DFT results

With r2SCAN+rVV10, we obtain for Sr2Sb2O2Te3 in C2/m a formation enthalpy of -1.53 eV/atom.

With r2SCAN shifted to the HSE06 gap, we obtain for K2In2RuO6 in C2/m a RI (long-wavelength limit) of 2.34, an optical permittivity ε<sub>opt</sub> of 5.47, a n(589 nm) of 3.11, a long-wavelength Δn of 0.974, a Δn(589 nm) of 2.526 and an energy at which direct absorption first reaches 1 per micrometre of 1.93 eV.